First-principles data

Formula; Symmetry; Method; Result
B1 O2 Se1 Y1; #36; r²SCAN; "Vzz(Y) -5.67 ×10²¹ V/m²; Y-site field-gradient asymmetry parameter 0.21; Vzz(B) 2.51 ×10²¹ V/m²; B-site field-gradient asymmetry parameter 0.54; magnitude of CQ(B) 2.47 MHz; B NQR frequency ν_NQR (highest line) 1.29 MHz"
C1 Ga2 Nb4; #227; r²SCAN; "Vzz(Ga) 2.82 ×10²¹ V/m²; Ga-site field-gradient asymmetry parameter 0.00; magnitude of CQ(Ga) 11.7 MHz; Ga NQR frequency ν_NQR (highest line) 5.83 MHz; Vzz(C) -0.42 ×10²¹ V/m²; C-site field-gradient asymmetry parameter 0.00"
gadolinium nickel borocarbide; #139; r²SCAN; "Vzz(C) -1.71 ×10²¹ V/m²; C-site field-gradient asymmetry parameter 0.00"
Al11 La1 Mn1; #12; r²SCAN; "Vzz(La) -5.71 ×10²¹ V/m²; La-site field-gradient asymmetry parameter 0.02; magnitude of CQ(La) 28.5 MHz; La NQR frequency ν_NQR (highest line) 6.10 MHz; Vzz(Mn) 0.70 ×10²¹ V/m²; Mn-site field-gradient asymmetry parameter 0.15"
Co1 Ga2 La1 Ru1; #119; r²SCAN; "Vzz(La) -13.1 ×10²¹ V/m²; La-site field-gradient asymmetry parameter 0.00; magnitude of CQ(La) 65.3 MHz; La NQR frequency ν_NQR (highest line) 14.0 MHz; Vzz(Co) 1.62 ×10²¹ V/m²; Co-site field-gradient asymmetry parameter 0.00"
C1 Ca2 Ga1 Ni2; #71; r²SCAN; "Vzz(C) -3.69 ×10²¹ V/m²; C-site field-gradient asymmetry parameter 0.10"
Au5 Sc1 Zn4; #123; r²SCAN; "Vzz(Sc) -0.86 ×10²¹ V/m²; Sc-site field-gradient asymmetry parameter 0.00; magnitude of CQ(Sc) 4.56 MHz; Sc NQR frequency ν_NQR (highest line) 0.977 MHz"
Au4 Pd2 Y1; #139; r²SCAN; "Vzz(Y) 2.76 ×10²¹ V/m²; Y-site field-gradient asymmetry parameter 0.00; Vzz(Pd) -3.14 ×10²¹ V/m²; Pd-site field-gradient asymmetry parameter 0.00; magnitude of CQ(Pd) 50.2 MHz; Pd NQR frequency ν_NQR (highest line) 15.1 MHz"
Sc4SnBiO; Cmcm; r²SCAN; "Vzz(O) 3.34 ×10²¹ V/m²; O-site field-gradient asymmetry parameter 0.02; magnitude of CQ(O) 2.07 MHz; O NQR frequency ν_NQR (highest line) 0.619 MHz"
Cu3 Mn1 Se4; #121; r²SCAN; "Vzz(Mn) 0.01 ×10²¹ V/m²; Vzz(Se) -0.68 ×10²¹ V/m²; Se-site field-gradient asymmetry parameter 0.56"
Cs1 Ge1 K1 S1 Se2; #12; r2SCAN+rVV10; "Vzz(S) -14.4 ×10²¹ V/m²; S-site field-gradient asymmetry parameter 0.53; magnitude of CQ(S) 24.2 MHz; S NQR frequency ν_NQR (highest line) 12.7 MHz"
Cs2Sc2TiSe6; C2/m; r2SCAN+rVV10; "Vzz(Cs) -14.4 ×10²¹ V/m²; Cs-site field-gradient asymmetry parameter 0.07; magnitude of CQ(Cs) 1.19 MHz; Cs NQR frequency ν_NQR (highest line) 0.255 MHz; Vzz(Sc) -0.184 ×10²¹ V/m²; Sc-site field-gradient asymmetry parameter 0.50"
As2 Si1 V4; #140; r²SCAN; "Vzz(As) 4.98 ×10²¹ V/m²; As-site field-gradient asymmetry parameter 0.55; magnitude of CQ(As) 37.5 MHz; As NQR frequency ν_NQR (highest line) 19.7 MHz"
C2 Mg1 Sb1 Sc4; #187; r²SCAN; "Vzz(Sb) -34.8 ×10²¹ V/m²; Sb-site field-gradient asymmetry parameter 0.00; magnitude of CQ(Sb) 457 MHz; Sb NQR frequency ν_NQR (highest line) 137 MHz"
Al15 Ge4 Ni3; #229; r²SCAN; "Vzz(Ni) 0.53 ×10²¹ V/m²; Ni-site field-gradient asymmetry parameter 0.00; magnitude of CQ(Ni) 2.07 MHz; Ni NQR frequency ν_NQR (highest line) 1.04 MHz; Vzz(Ge) 6.47 ×10²¹ V/m²; Ge-site field-gradient asymmetry parameter 0.00"
Br3 Pb1 Tl1; #161; r2SCAN+rVV10; "Vzz(Tl) 4.26 ×10²¹ V/m²; Tl-site field-gradient asymmetry parameter 0.00; Vzz(Pb) 2.67 ×10²¹ V/m²; Pb-site field-gradient asymmetry parameter 0.00; Vzz(Br) 14.8 ×10²¹ V/m²; Br-site field-gradient asymmetry parameter 0.18"
In2 Pd2 Sr1; #12; r²SCAN; "Vzz(Sr) -6.54 ×10²¹ V/m²; Sr-site field-gradient asymmetry parameter 0.11; magnitude of CQ(Sr) 48.2 MHz; Sr NQR frequency ν_NQR (highest line) 8.03 MHz; Vzz(Pd) 8.71 ×10²¹ V/m²; Pd-site field-gradient asymmetry parameter 0.52"
F8 Fe5 O2; #14; r2SCAN+U; "Vzz(O) -3.62 ×10²¹ V/m²; O-site field-gradient asymmetry parameter 0.34; magnitude of CQ(O) 2.24 MHz; O NQR frequency ν_NQR (highest line) 0.657 MHz"
Ag5 Mg4 Y1; #123; r²SCAN; "Vzz(Y) -4.01 ×10²¹ V/m²; Y-site field-gradient asymmetry parameter 0.00"
ZrTiAl4; F-43m; r²SCAN; "Vzz(Zr) 0.00 ×10²¹ V/m²; Vzz(Ti) 0.00 ×10²¹ V/m²; Vzz(Al) 0.41 ×10²¹ V/m²; Al-site field-gradient asymmetry parameter 0.00; magnitude of CQ(Al) 1.47 MHz; Al NQR frequency ν_NQR (highest line) 0.440 MHz"
Cl6 Hf1 Sn1; #163; r2SCAN+rVV10; "Vzz(Cl) -6.59 ×10²¹ V/m²; Cl-site field-gradient asymmetry parameter 0.54; magnitude of CQ(Cl) 13.0 MHz; Cl NQR frequency ν_NQR (highest line) 6.82 MHz"
Am1 F4 Li1; #88; r²SCAN; "Vzz(Li) 0.07 ×10²¹ V/m²; Li-site field-gradient asymmetry parameter 0.00; magnitude of CQ(Li) 0.068 MHz; Li NQR frequency ν_NQR (highest line) 0.034 MHz; Vzz(F) -3.16 ×10²¹ V/m²; F-site field-gradient asymmetry parameter 0.16"
La1 Se3 V1; #62; r²SCAN; "Vzz(La) -1.77 ×10²¹ V/m²; La-site field-gradient asymmetry parameter 0.27; magnitude of CQ(La) 8.81 MHz; La NQR frequency ν_NQR (highest line) 1.87 MHz; Vzz(V) 1.55 ×10²¹ V/m²; V-site field-gradient asymmetry parameter 0.83"
Mg2 N3 Nb1; #36; r²SCAN; "Vzz(Mg) -0.85 ×10²¹ V/m²; Mg-site field-gradient asymmetry parameter 0.80; magnitude of CQ(Mg) 4.07 MHz; Mg NQR frequency ν_NQR (highest line) 1.11 MHz; Vzz(Nb) 6.06 ×10²¹ V/m²; Nb-site field-gradient asymmetry parameter 0.71"